Computed values

PdAu9Ag2 intermetallic in P4/mmm, neutral antisite Pd on the Ag sublattice, supercell size: 24 atoms by vdW-DF2 -> density of states N(E) averaged over approximately EF ± 0.4 eV 0.305 states/eV per atom
SrCaSn intermetallic in F-43m, (110) slab, 8.2 Å thick film by DFT (PBEsol) -> E_vac − E_CBM 3.23 eV
lithium barium rhenium nitride LiBa2ReN4 in P21/m, W-on-Re substitution, 1-in-4 replacement by SevenNet-0+D3(BJ) (machine-learned potential) -> ΔE_sub -0.37 eV
barium strontium gold oxide Ba4SrAu2O8 in I4/mmm, La-on-Ba substitution, 1-in-12 replacement by DFT (r2SCAN) -> length of lattice vector a 8.566 Å, c-axis lattice parameter 6.939 Å, average distance from the dopant site to its 8 nearest neighbors 2.602 Å, volumetric strain based on volume per atom -0.418 %
Co2NiAg in P4mm, (110) surface, 7.3 Å film by AM05 -> magnetic moment per atom 1.01 Bohr magnetons per atom
(010)-oriented AgInSTe surface in Cc, 8.6 Å thick film by hybrid DFT (HSE06) -> surface formation energy 0.31 J m⁻²
Hf2Zr2PtCu intermetallic in Pm by GAM -> density of states N(E) averaged over approximately EF ± 0.4 eV 0.729 states/eV per atom
SnNi2Se3 in P-3m1 by SevenNet-l3i5 (machine-learned potential) -> bulk modulus 34 GPa
TmNi2P2 in I4/mmm by DFT (r2SCAN) -> density of states N(E) averaged over approximately EF ± 0.2 eV 0.862 states/eV per atom, spin polarization ratio near the Fermi energy -58.74 %, largest on-site spin moment 1.570 Bohr magnetons
W2S3Te in C2/m, freestanding sheet, 4 layers thick by HSE06+D3(BJ) -> effective mass of electrons 0.50 m_e
Sr5Pd2Ag intermetallic in Fmmm, neutral vacancy on the Ag sublattice, 32 atoms per supercell, pure elements as reference by hybrid DFT (HSE06) (remark: doubtful: it includes the strain energy of another functional's geometry) -> defect formation enthalpy ΔHf 0.87 eV
hafnium titanium telluride Hf2TiTe6 in P-3m1, neutral vacancy on the Te sublattice (site 1 of 3), 36 atoms per supercell, pure elements as reference by rVV10 -> defect formation enthalpy ΔHf 3.15 eV
Rh2In3 in P-3m1, (0001) surface, 21.9 Å film by TASK -> density of states N(E) averaged over approximately EF ± 0.2 eV 0.465 states/eV per atom
(10-10)-oriented Bi2AsSe surface in R-3m, 10.6 Å thick film by r²SCAN+D3(BJ)+SOC -> density of states N(E) averaged over approximately EF ± 0.2 eV 0.302 states/eV per atom
Li2BaSiSSe3 in Cm, Sb-on-Se substitution (site 1 of 2), 1-in-12 replacement by DFT (r2SCAN) -> ΔE_sub 3.02 eV
PdAl in P213 by DFT (r2SCAN) (remark: doubtful) -> density of states N(E) averaged over approximately EF ± 0.4 eV 0.214 states/eV per atom